Crystal; Symmetry; Theory; Remark; Electron band mass [m_0]
orthorhombic Ga2Al3N4P; #44; HSE06; -; 0.37
cubic Ba3GeO5; #215; PBEsol+D3; -; 0.41
tetragonal AlGa2BAs4; #111; LDA; -; 0.24
cubic Mg6NPSb2; #225; PBEsol; -; 0.17
rhombohedral In2Bi2STe5; #160; r2SCAN+rVV10; doubtful: the gap is so narrow that the bands may be inverted; 0.23
tetragonal ZnLu2BaSe5; #140; PBEsol; doubtful; 0.33
Y2Ga2AlBAs6; C2; PBEsol; -; 0.23
orthorhombic SrBa3H4N4; #44; TASK; doubtful; 0.57
orthorhombic InLaSe2; #31; TASK; doubtful; 1.98
orthorhombic ZnBeS2; #31; r²SCAN; -; 0.40
monoclinic magnesium pyrovanadate (Mg2V2O7); #12; r²SCAN; doubtful; 2.30
Ca2ScAuO6; Fm-3m; vdW-DF3-opt1; doubtful; 0.50